Computed values

Compound; Method; Remark; Result
Cu(111) on B-ended ScB2(11−21) (aluminium diboride structure); r2SCAN+rVV10; -; "work of separation 3.72 J/m²; work of adhesion (limited to the metal's work of cohesion) 3.71 J/m²; Young contact angle θ_Y 0 deg; interfacial distance 1.43 Å"
SnF3(100) [Fm-3m]/barium orthostannate (001) [I4/mmm] interface; r2SCAN+rVV10; -; "work of separation 1.25 J/m²; minimum distance across the interface d_min 2.15 Å; dipole-induced potential shift at the interface 4.18 eV"
La4O4Se3(100) [Amm2]/cesium peroxide (011) [Immm] interface; r2SCAN+rVV10; -; "work of separation 0.35 J/m²; minimum distance across the interface d_min 2.22 Å; dipole-induced potential shift at the interface 1.78 eV"
molybdenum(110) deposited on CrB-type yttrium monosilicide (111); r2SCAN+rVV10; -; "work of separation 3.25 J/m²; work of adhesion (limited to the metal's work of cohesion) 3.25 J/m²; Young contact angle θ_Y 92 deg; interfacial distance 1.94 Å"
indium(110) [I4/mmm]/zirconium silicon sulfide (001) [P4/nmm] interface; r2SCAN+rVV10; -; "work of separation 0.51 J/m²; minimum distance across the interface d_min 2.84 Å; Φ(film) − Φ(substrate) -0.77 eV"
ruthenium diarsenide (101) [Pnnm]/cobalt(II) oxide (100) [Fm-3m] interface; r2SCAN+rVV10; -; "work of separation 1.23 J/m²; minimum distance across the interface d_min 1.94 Å; dipole-induced potential shift at the interface 0.92 eV"
Fd-3m Bi2Ir2O7(100) on Fm-3m ScB12(100); r2SCAN+rVV10; -; "work of separation 3.47 J/m²; minimum distance across the interface d_min 1.25 Å; Φ(film) − Φ(substrate) -0.69 eV"
Cmcm Nb2B3(010) on R-3 CrGeTe3(0001); r2SCAN+rVV10; this method failed a lab check: work of separation; work of separation 1.99 J/m²
Fm-3m Ni(100) on P4/nmm PrOCl(001); r2SCAN+rVV10; this method failed a lab check: work of separation; work of separation 0.89 J/m²
HfRu(100) [Pm-3m]/Cu3Sn(001) [Pmmn] interface; r2SCAN+rVV10; -; "work of separation 3.52 J/m²; minimum distance across the interface d_min 2.54 Å; Φ(film) − Φ(substrate) -0.68 eV"
YPd3(110) [Pm-3m]/manganese bismuth (10-10) [P63/mmc] interface; r2SCAN+rVV10; -; "work of separation 2.65 J/m²; minimum distance across the interface d_min 2.79 Å; Φ(film) − Φ(substrate) -0.46 eV"
tantalum diboride (10-12) [P6/mmm]/copper aluminum disulfide (110) [I-42d] interface; r2SCAN+rVV10; this method failed a lab check: work of separation; work of separation 1.85 J/m²